First-principles data

We ran transition-state theory on optB88-vdW//r2SCAN+rVV10 on SiCl4 adsorbed on amorphous SiO$_{2}$ with a methylated surface, used as a model of SiOCH, having 2.8 Si-CH$_{3}$ and 1.4 OH per square nanometer (1.45 nm² cell, gas at 10 Pa) (remark: not checked against measurements; one patch of a glass that a learned potential made; the slab may have a lower form) and found that its log10 of the equilibrium fractional coverage by the intact molecule, ignoring reactions (250 °C) is -6.5.
We ran optB88-vdW//r2SCAN+rVV10 on the reaction [C5H4N]* + Mo(CO)6 → [C5H4N]Mo(CO)5* + CO at a full inhibitor layer of pyridine (bound by pyridine → C5H4N* + ½ H2; 4.6 per nm²) on bare Mo(110) (1.54 nm² cell) (remark: not checked against measurements; a higher saddle may lie on the way; from a constrained structure, not a true saddle) and found that its transition-state energy (relative to the separated reactants) is 3.16 eV and its activation barrier (from the adsorbed state) is 3.73 eV.
We ran BEEF-vdW on rescaled rev-vdW-DF2 geometries on one arsenic atom incorporated on the silicon sublattice of NiSi at 4.9 Å below the Ni/Si-terminated (111) face (axes b < a < c) (remark: the same calculation in rev-vdW-DF2 missed its lab check on pure metals) and found that its substitution energy (As taken from gaseous AsH3 minus 3/2 H2, Si returned to solid Si) is -0.01 eV.
When an isolated 1.15 nm thick (111) slab of aluminum (No. 225) (5 atomic layers, with 7.3 H atoms/nm² adsorbed in an ordered layer on the top face) is calculated with RPBE on rescaled r2SCAN geometries, the density of states at the Fermi level (per atom of the conductor) is 0.457 states/(eV atom).
We ran r²SCAN on a pair made of a Li atom occupying a Zn lattice site and a Ga antisite on the Zn site (Li$_\text{Zn}$–Ga$_\text{Zn}$) in IGZO (No. 10) (with its cations ordered, in its lowest form at each charge) (remark: not checked against measurements) and found that its lowest principal value of the elastic dipole (positive if it expands the crystal) (charge 0) is -5.6 eV, its middle principal value of the elastic dipole (positive if it expands the crystal) (charge 0) is -4.6 eV and its highest principal value of the elastic dipole (positive if it expands the crystal) (charge 0) is -4.2 eV.
When wurtzite Al$_{0.67}$Sc$_{0.33}$N doped with Ge (6.25% of cation sites), charge-compensated by cation vacancies (2.08% of cation sites) (stress-free, one quasi-random Al28Sc16Ge3N48 cell, single domain) is calculated with HSE06 (remark: the same calculation in r2SCAN+rVV10 missed its lab check), the piezoelectric constant d33 is 21.4 pm/V, the piezoelectric constant d31 is -7.2 pm/V, the piezoelectric constant d15 is -2.4 pm/V and the piezoelectric constant d33,f of a clamped film (along c) is 12.66 pm/V.
We ran LAK on r2SCAN geometries on an O atom (bonded to 4 Zn at 1.93 to 2.08 Å) in amorphous GaZnO_x (Ga/Zn = 1/2) (defect-free, quenched sample 1) (remark: such values missed their lab check; a learned potential made the glass; the sign means little, as η is near 1) and found that its quadrupole coupling C_Q of ¹⁷O is 1.94 MHz.
When an O atom (bonded to 1 In, 1 Ga and 1 Zn; 2.98 Å from the defect) at an O vacancy holding one H (charge +1; as H on metal; the missing O was bonded to 1 In, 1 Ga and 2 Zn; nearest metals Zn at 2.0 Å, Zn at 2.0 Å, Ga at 2.2 Å, In at 2.9 Å and Zn at 3.1 Å) in amorphous In-Ga-Zn oxide (In:Ga:Zn = 2:1:2) is calculated with HSE06 on r2SCAN geometries (remark: such values missed their lab check; a learned potential made the glass; includes a lasting rearrangement of the glass), the quadrupole coupling C_Q of ¹⁷O is 5.24 MHz.
We ran r²SCAN on an In atom (bonded to 6 O at 2.05 to 2.45 Å) in amorphous 3:1:1 indium-gallium-zinc oxide (defect-free, quenched sample 2) (remark: such values missed their lab check, which had only other elements; a learned potential made the glass) and found that its quadrupole coupling C_Q of ¹¹⁵In is 269 MHz and its field-gradient asymmetry η is 0.56.
When an O atom (bonded to 1 In and 2 Ga; 3.33 Å from the defect) at an O vacancy (charge 0; the missing O was bonded to 1 In and 2 Ga; nearest metals In at 1.5 Å, Ga at 1.8 Å, Ga at 2.5 Å, Ga at 3.4 Å and Ga at 3.7 Å) in amorphous InGaO_x (In/Ga = 1/5) is calculated with r²SCAN (remark: such values missed their lab check; a learned potential made the glass), the quadrupole coupling C_Q of ¹⁷O is 5.35 MHz and the field-gradient asymmetry η is 0.10.
We ran transition-state theory on ωB97M-V//r2SCAN+rVV10 on tetrakis(dimethylamido)hafnium adsorbed on a full inhibitor layer of trichloro(propyl)silane (bound by Si(nPr)Cl3 + H* → SiC3H7Cl2* + HCl; 2.6 per nm²) on amorphous Si$_{3}$N$_{4}$ with surface densities of 4.3 NH$_{2}$ and 4.3 NH per nm² (1.16 nm² cell) (remark: not checked against measurements; one patch of a glass that a learned potential made; the slab has a lower form; with estimated vibrations) and found that its Arrhenius activation energy of molecular desorption (250 °C) is 0.82 eV, its log10 of the rate constant of molecular desorption in s⁻¹ (150 °C) is 9.3, its log10 of the rate constant of molecular desorption in s⁻¹ (250 °C) is 11.2 and its log10 of the rate constant of molecular desorption in s⁻¹ (350 °C) is 12.4.
We ran HSE06 (relaxed in HSE06) on oxygen vacancy in amorphous indium–gallium–zinc oxide (In:Ga:Zn atomic ratio 1:4:1) (mean over sites, Fermi level at the conduction band minimum, against ½O2) (remark: a learned potential made the glass; not checked against measurements; some of its traps are shallow in r2SCAN, and may ionise in a larger cell) and found that its formation energy (charge 0) is 3.70 eV.